At the r2SCAN level, a Zn vacancy adjacent to Li on the Zn site in zinc-blende ZnSe (charge -1, atom: Se with 1 Se at 2.43 Å and 2 Zn at 2.49 Å, 1.9 Å from the defect) shows a ground-state partial charge on selenium from Bader analysis of -0.38 e and a Se Bader charge variation ΔQ with respect to the perfect lattice of 0.42 e.
At the r2SCAN level, interstitial H adjacent to Se on the P site in zinc-blende indium monophosphide (F-43m) (charge 0, atom: Se with 4 In at 2.68 to 3.13 Å, part of the defect) shows a ground-state partial charge on selenium from Bader analysis of -0.76 e.